DFT results

trigonal Ba3CaGe2O8 (space group P-3m1, no. 164) by GGA-PBEsol => arithmetic mean of the Voigt and Reuss shear moduli 43.59 GPa, E_Hill 111.1 GPa, elastic stiffness coefficient c11 134.8 GPa, elastic stiffness coefficient c12 49.13 GPa, elastic stiffness coefficient c13 45.03 GPa
rhombohedral AsSbSeTe2 (space group R3m, no. 160) by PET-OMat-S+D3(BJ) (machine-learned potential) => arithmetic mean of the Voigt and Reuss shear moduli 18.50 GPa, E_Hill 47.75 GPa, elastic stiffness coefficient c11 68.23 GPa, elastic stiffness coefficient c12 20.67 GPa, elastic stiffness coefficient c13 29.50 GPa, elastic stiffness coefficient c33 48.19 GPa
trigonal CoPd3Sn4 (space group P-3m1, no. 164) by MACE-MPA-0 (machine-learned potential) => arithmetic mean of the Voigt and Reuss shear moduli 31.48 GPa, E_Hill 85.20 GPa, elastic stiffness coefficient c11 120.9 GPa, elastic stiffness coefficient c12 89.75 GPa, elastic stiffness coefficient c13 73.42 GPa, elastic stiffness coefficient c33 159.3 GPa
monoclinic LiAs3O8 (space group C2/m, no. 12) by MACE-MPA-0 (machine-learned potential) => arithmetic mean of the Voigt and Reuss shear moduli 32.92 GPa, E_Hill 79.90 GPa, Poisson's ratio ν_H in the Hill approximation 0.213, polycrystalline longitudinal sound velocity 4.760 km s⁻¹, polycrystalline transverse sound velocity 2.873 km s⁻¹, Debye temperature from elastic wave velocities 407.7 K
orthorhombic Ru5CoPd3Pt (space group Pmm2, no. 25) by MACE-MPA-0 (machine-learned potential) => arithmetic mean of the Voigt and Reuss shear moduli 118.5 GPa, E_Hill 305.9 GPa, Poisson's ratio ν_H in the Hill approximation 0.291, polycrystalline longitudinal sound velocity 5.632 km s⁻¹, polycrystalline transverse sound velocity 3.057 km s⁻¹, Debye temperature from elastic wave velocities 420.1 K
monoclinic V2Mo5 (space group C2/m, no. 12) by MACE-MPA-0 (machine-learned potential) => arithmetic mean of the Voigt and Reuss shear moduli 99.69 GPa, E_Hill 268.6 GPa, Poisson's ratio ν_H in the Hill approximation 0.347, polycrystalline longitudinal sound velocity 6.831 km s⁻¹, polycrystalline transverse sound velocity 3.305 km s⁻¹, Debye temperature from elastic wave velocities 447.2 K
Mg2SnSiN4 (space group I-4) by MACE-MPA-0+D3(BJ) (machine-learned potential) => arithmetic mean of the Voigt and Reuss shear moduli 73.52 GPa, E_Hill 189.0 GPa, elastic stiffness coefficient c11 199.2 GPa, elastic stiffness coefficient c12 111.1 GPa, elastic stiffness coefficient c13 125.4 GPa, elastic stiffness coefficient c33 198.4 GPa
PtAgCuAl (space group Pmmm) by EAM (force field) (remark: doubtful: it relaxed to a cell whose proportions differ from the given one's by over 8%) => arithmetic mean of the Voigt and Reuss shear moduli 52.47 GPa, E_Hill 140.2 GPa, Poisson's ratio ν_H in the Hill approximation 0.336, polycrystalline longitudinal sound velocity 4.357 km s⁻¹, polycrystalline transverse sound velocity 2.167 km s⁻¹, Debye temperature from elastic wave velocities 296.1 K
tetragonal Ti2FeNi9 (space group P4/mmm, no. 123) by PET-OMat-S (machine-learned potential) => arithmetic mean of the Voigt and Reuss shear moduli 93.21 GPa, E_Hill 240.1 GPa, elastic stiffness coefficient c11 271.5 GPa, elastic stiffness coefficient c12 148.4 GPa, elastic stiffness coefficient c13 148.3 GPa, elastic stiffness coefficient c33 264.2 GPa
monoclinic LaSc3As4S4 (space group Pm, no. 6) by MACE-MPA-0 (machine-learned potential) => arithmetic mean of the Voigt and Reuss shear moduli 32.97 GPa, E_Hill 80.74 GPa, Poisson's ratio ν_H in the Hill approximation 0.224, polycrystalline longitudinal sound velocity 4.583 km s⁻¹, polycrystalline transverse sound velocity 2.732 km s⁻¹, Debye temperature from elastic wave velocities 321.4 K
Co3P2O8 (space group P-1) by MACE-MPA-0 (machine-learned potential) => arithmetic mean of the Voigt and Reuss shear moduli 29.46 GPa, E_Hill 77.58 GPa, Poisson's ratio ν_H in the Hill approximation 0.317, polycrystalline longitudinal sound velocity 5.274 km s⁻¹, polycrystalline transverse sound velocity 2.733 km s⁻¹, Debye temperature from elastic wave velocities 399.2 K
hexagonal W3GaC2 (space group P63/mmc, no. 194) by PET-OMat-S (machine-learned potential) => arithmetic mean of the Voigt and Reuss shear moduli 96.88 GPa, E_Hill 253.9 GPa, elastic stiffness coefficient c11 339.3 GPa, elastic stiffness coefficient c12 133.9 GPa, elastic stiffness coefficient c13 186.9 GPa, elastic stiffness coefficient c33 317.2 GPa
cubic Zr4IrRh3As4 (space group P-43m, no. 215) by PET-OMAD-S+D3(BJ) (machine-learned potential) => arithmetic mean of the Voigt and Reuss shear moduli 65.18 GPa, E_Hill 175.4 GPa, elastic stiffness coefficient c11 255.3 GPa, elastic stiffness coefficient c12 157.0 GPa, elastic stiffness coefficient c44 78.73 GPa, Poisson's ratio ν_H in the Hill approximation 0.346
SrIn (space group P63/mmc) by r²SCAN => arithmetic mean of the Voigt and Reuss shear moduli 13.31 GPa, E_Hill 33.17 GPa, structural energy difference relative to the R-3m form 47.26 meV/atom, Poisson's ratio ν_H in the Hill approximation 0.246, polycrystalline longitudinal sound velocity 3.137 km s⁻¹, polycrystalline transverse sound velocity 1.820 km s⁻¹
rhombohedral MgAl2HfO6 (space group R3, no. 146) by MACE-MPA-0 (machine-learned potential) => arithmetic mean of the Voigt and Reuss shear moduli 93.03 GPa, E_Hill 235.6 GPa, elastic stiffness coefficient c11 337.1 GPa, elastic stiffness coefficient c12 139.7 GPa, elastic stiffness coefficient c13 82.04 GPa, elastic stiffness coefficient c33 259.0 GPa
LaIrPd (space group Imma) by PET-MAD-S 1.6 (machine-learned potential) => arithmetic mean of the Voigt and Reuss shear moduli 29.81 GPa, E_Hill 82.93 GPa, Poisson's ratio ν_H in the Hill approximation 0.391, polycrystalline longitudinal sound velocity 3.660 km s⁻¹, polycrystalline transverse sound velocity 1.547 km s⁻¹, Debye temperature from elastic wave velocities 193.7 K
tetragonal La2Ru2PbSi (space group P4mm, no. 99) by PET-OMat-S (machine-learned potential) => arithmetic mean of the Voigt and Reuss shear moduli 24.26 GPa, E_Hill 63.43 GPa, elastic stiffness coefficient c11 129.9 GPa, elastic stiffness coefficient c12 57.01 GPa, elastic stiffness coefficient c13 25.65 GPa, elastic stiffness coefficient c33 63.31 GPa
tetragonal Cu5SnSi (space group P4/mmm, no. 123) by PET-OMat-S (machine-learned potential) => arithmetic mean of the Voigt and Reuss shear moduli 34.91 GPa, E_Hill 94.90 GPa, elastic stiffness coefficient c11 179.5 GPa, elastic stiffness coefficient c12 61.47 GPa, elastic stiffness coefficient c13 94.01 GPa, elastic stiffness coefficient c33 154.8 GPa
monoclinic BaMgAg2Au3 (space group C2, no. 5) by MACE-MPA-0 (machine-learned potential) => arithmetic mean of the Voigt and Reuss shear moduli 24.18 GPa, E_Hill 64.42 GPa, Poisson's ratio ν_H in the Hill approximation 0.332, polycrystalline longitudinal sound velocity 3.038 km s⁻¹, polycrystalline transverse sound velocity 1.522 km s⁻¹, Debye temperature from elastic wave velocities 181.4 K
monoclinic RbTlIn2Cl4 (space group P2/m, no. 10) by GGA-PBEsol => arithmetic mean of the Voigt and Reuss shear moduli 6.94 GPa, E_Hill 18.83 GPa, Poisson's ratio ν_H in the Hill approximation 0.356, polycrystalline longitudinal sound velocity 2.698 km s⁻¹, polycrystalline transverse sound velocity 1.274 km s⁻¹
rhombohedral TlUF6 (space group R-3, no. 148) by GGA-PBEsol => arithmetic mean of the Voigt and Reuss shear moduli 7.77 GPa, E_Hill 20.07 GPa, elastic stiffness coefficient c11 35.25 GPa, elastic stiffness coefficient c12 13.82 GPa, elastic stiffness coefficient c13 5.94 GPa, elastic stiffness coefficient c33 26.58 GPa
Mn7NiN2 (space group P4/mmm) by MACE-MPA-0 (machine-learned potential) => arithmetic mean of the Voigt and Reuss shear moduli 103.8 GPa, E_Hill 251.6 GPa, elastic stiffness coefficient c11 305.9 GPa, elastic stiffness coefficient c12 70.61 GPa, elastic stiffness coefficient c13 65.61 GPa, elastic stiffness coefficient c33 295.1 GPa
orthorhombic Li4FeP2 (space group Immm, no. 71) by MACE-MPA-0 (machine-learned potential) => arithmetic mean of the Voigt and Reuss shear moduli 9.46 GPa, E_Hill 23.64 GPa, Poisson's ratio ν_H in the Hill approximation 0.249, polycrystalline longitudinal sound velocity 4.150 km s⁻¹, polycrystalline transverse sound velocity 2.399 km s⁻¹, Debye temperature from elastic wave velocities 287.4 K
Ti2IrPtCu2Al2 (space group P-4m2) by PET-OMat-S (machine-learned potential) => arithmetic mean of the Voigt and Reuss shear moduli 40.67 GPa, E_Hill 112.9 GPa, elastic stiffness coefficient c11 261.8 GPa, elastic stiffness coefficient c12 79.79 GPa, elastic stiffness coefficient c13 159.1 GPa, elastic stiffness coefficient c33 183.6 GPa